When an antiparallel bilayer of WS2 sliding from AbA BaB to AbA CbC stacking (sites labeled bottom to top, uppercase for anions and lowercase for cations) is calculated with optB86b-vdW (remark: not checked against measurements; sensitive to the choice of valence shells), the interlayer binding energy (BE) for the stacking sequence AbA BaB is 25.09 meV/Å^2, the energy barrier along the sliding pathway from the AbA BaB-stacked structure is 22.38 meV per unit cell, the interlayer slip barrier per unit area from the AbA BaB-stacked structure is 2.574 meV/Å^2, the interlayer sliding barrier starting from AbA CbC stacking is 4.66 meV per unit cell and the peak interlayer shear stress on sliding from AbA BaB stacking is 574 MPa. We ran r2SCAN on r2SCAN+rVV10 geometries on a surface Si atom (bonded to 3 Si, and to C of the adsorbate; 0.6 Å below the adsorbate-free surface's top heavy atom; one of 2 alike) beside intact adsorbed CH2 on 2×1-reconstructed Si(100) slab with both atoms of every dimer singly H-terminated (coverage 0.85 × 10¹⁴ cm⁻²) (remark: at best metastable, as a reacted form is lower; a bond of the surface opens) and found that its ground-state QTAIM charge of Si is 0.74 e and its Q_Bader of Si (final state, incl. core-hole charge) is -0.71 e. We ran PBE0-D3(BJ)//ωB97X-D3(BJ) on gaseous Fe(CO)2⁻ (doublet, anion of: dicarbonyliron) (remark: the quartet is spin-contaminated, so the true gap may differ much; a ground state's spin is unsure) and found that its electronic energy of the quartet relative to the doublet is 0.05 eV. We ran PBEsol on the phosphorus monovacancy (V_P) in cubic AlP (q = +3) (remark: a lower structure may have been missed; this charge state may not be the stable one) and found that its distance from the vacancy site to its 4 nearest Al neighbors is 2.94 Å.